First-principles data

| compound | case | theory | remark | smallest bond length between O of the adsorbate and Mo of the surface [angstrom] | r(O–H) within the adsorbate [angstrom] |
|---|---|---|---|---|---|
| OH* on Mo(110) at an acac precoverage of 2.3 nm⁻² | 1.75 nm² cell, acac: acetylacetonate | rev-vdW-DF2 | the layer rearranges into a lower form than its reference | 2.13 | 0.97 |